First-principles data

Compound & Functional & Theoretical minimum direct band gap [eV] & measured \\
\hline
CuPt-type InAlP$_2$ & PBE+D3(BJ) & 1.440 & Al0.5In0.5P (alloy, F-43m): smallest direct gap = 2.61 eV (film, 6e+17 carriers per cm³, p-type cladding layer in laser structure, photoreflectance) \\